[revPBE] ordered Ta0.5Nb0.5P (Imm2), +1.6% equibiaxial strain in (001): calculated Eg = 0.00 eV
[HSE06] BaSrHfTiO6 (F-43m): calculated Eg = 3.97 eV
[HSE06+D3(BJ)] InGaPSb (P3m1): calculated Eg = 0.68 eV
[HSE06@PBE] Cs2LiLuCl6 (R-3m), +2.4% uniaxial strain along [11-20], other dimensions held: calculated Eg = 6.82 eV
[HSE06] lutetium orthoniobate (P21): calculated Eg = 4.14 eV
[HSE06@PBE] HfSnSi2O8 (I-4m2), +1.5% shear, axes [100] and [001]: calculated Eg = 4.40 eV
[PBEsol] ordered ZnS0.25Se0.75 (P-6m2): calculated Eg = 0.28 eV
[GFN1-xTB (tight binding)] AlB3N4 (Pmm2), at 0.5 GPa: calculated Eg = 0.60 eV
[AM05] RbScTi2O6 (I-42m): calculated Eg = 1.92 eV
[HSE06] BaSn3O4, freestanding sheet: calculated Eg = 2.40 eV
[rev-vdW-DF2] SbBN2 (Amm2): calculated Eg = 1.01 eV
[PBE0@PBE] W2Se3Te (P3m1), +0.5% biaxial strain in the (0001) plane: calculated Eg = 1.89 eV
[PBEsol] Mg3ZnO4 (Cmmm): calculated Eg = 3.32 eV
[GW (G₀W₀@PBE)] ordered Hf0.5Zr0.5O2 (P-4m2), +1.6% equibiaxial strain in (001): calculated Eg = 5.53 eV
[HSE06@PBE] HfSn2SiO8 (Cmmm), +3% equibiaxial strain in (001): calculated Eg = 3.71 eV
[PBEsol] BaPbZr2O6 (Pmm2): calculated Eg = 3.36 eV
[PBE] zinc-blende SnC (F-43m): calculated Eg = 0.64 eV
[PBEsol] Li2Ag4O3 (P-3m1): calculated Eg = 0.00 eV
[PBEsol+SOC] rock-salt BaTe (Fm-3m): calculated Eg = 1.22 eV
[PBE+D3(BJ)] AuAgO8Br2 (R3m): calculated Eg = 0.00 eV
[LDA] Sn2PtS3Se3 (Cm), ε_biax = +2.4% in the (001) plane, all other strains zero: calculated Eg = 0.85 eV
[HSE06] cadmium(II) sulfide (P63mc), -0.5% equibiaxial strain in (10-10): calculated Eg = 2.11 eV; vs measured: unstrained CdS (phase not stated): band gap 2.4 eV (bulk macrocrystals)
[PBEsol] antimony tritelluride, freestanding sheet: calculated Eg = 0.69 eV
[PBEsol] BST 50/50 (I4mm): calculated Eg = 1.83 eV; vs measured: Ba0.5Sr0.5TiO3 (alloy, Pm-3m): optical gap 3.2 eV (film, spin-coated at 8000 rpm on Si(100), annealed 850 C, reflectance Tauc plot)